Simulation summary

RbGeF2Cl(010) slab (P2_1/m), d_slab = 18.0 Å / r2SCAN-L (remark: doubtful: it includes the strain energy of another functional's geometry) / E_surf 0.2 J/m^2
Ru3Ga2Al(010) slab (Cmmm), d_slab = 12.7 Å / TM (remark: doubtful: it includes the strain energy of another functional's geometry) / E_surf 2.3 J/m^2